DFT results

When Li2CaGe in Fm-3m is calculated with rev-vdW-DF2, the incompressibility is 39 GPa.
We ran SevenNet-0+D3(BJ) (machine-learned potential) on rhombohedral CdPbCl6 in R-3 and found that its incompressibility is 27 GPa.
When monoclinic Rh4NiPtAl6 in C2/m is calculated with DFT-r2SCAN, the incompressibility is 204 GPa.
We ran HSE03 on cubic Ru7Co in Fm-3m and found that its incompressibility is 341 GPa.
We ran PET-OMat-S (machine-learned potential) on tetragonal Ir8Pt in I4/mmm and found that its incompressibility is 322 GPa.
In experiments on Mg2GeO4 (Fd-3m), the bulk modulus is 179 GPa (spinel, single crystal, 298 K, adiabatic). We ran SevenNet-0 (machine-learned potential) on γ-magnesium orthogermanate and found that its incompressibility is 158 GPa.
When tetragonal Mg5RhCu in P4/mmm (at the lattice parameters of Mg5RhAg) is calculated with PET-OMAD-S (machine-learned potential), the incompressibility is 48 GPa.
When tetragonal BaCoGa6 in P4/mmm is calculated with SevenNet-0 (machine-learned potential), the incompressibility is 63 GPa.
We ran PET-OMat-S (machine-learned potential) on monoclinic CuAgCdSiSe2Te2 in C2 and found that its incompressibility is 47 GPa.
When tetragonal Cr4BC in P4/mbm is calculated with DFT-PBEsol, the incompressibility is 332 GPa.
We ran PET-OMat-S (machine-learned potential) on SrVFeP2 in I-4m2 and found that its incompressibility is 72 GPa.
We ran DFT-PBEsol on B2 CuTi and found that its incompressibility is 142 GPa.
We ran DFT-PBEsol on trigonal CsKGe2P2 in P3m1 and found that its incompressibility is 38 GPa.
When cubic LiZrRhSi in F-43m is calculated with MACE-MPA-0+D3(BJ) (machine-learned potential), the incompressibility is 217 GPa.
When cubic Ta7Ru in Im-3m is calculated with HSE12s, the incompressibility is 219 GPa.
We ran rVV10 on monoclinic TiMnSe4 in C2/m and found that its incompressibility is 34 GPa.